DFT results

DFT (PBE) run on TiSiO₄ (titanium orthosilicate) (Pnc2), biaxial ε∥ = -1%, (001) plane finished: theoretical bandgap energy = 2.34 eV